Simulation summary

At the r²SCAN+U level, Li4CrSbO6 (space group C2) shows a Cr 3d orbital occupancy per atom of 4.1, a centre of gravity of the occupied Cr 3d states with respect to the top of the valence band of -1.90 eV, a Sb 5s orbital occupancy per atom of 0.7, a centre of gravity of the occupied Sb 5s states with respect to the top of the valence band of -8.30 eV, a Sb 5p orbital occupancy per atom of 1.1 and a centre of gravity of the occupied Sb 5p states with respect to the top of the valence band of -5.27 eV. According to r²SCAN, Nd2Ti3O8Cl2 (space group Pbcn) has a Nd 5d orbital occupancy per atom of 1.2, a centre of gravity of the occupied Nd 5d states with respect to the top of the valence band of -2.40 eV, a Ti 3d orbital occupancy per atom of 2.0, a centre of gravity of the occupied Ti 3d states with respect to the top of the valence band of -2.87 eV, an O 2p orbital occupancy per atom of 4.9 and a centre of gravity of the occupied O 2p states with respect to the top of the valence band of -2.04 eV.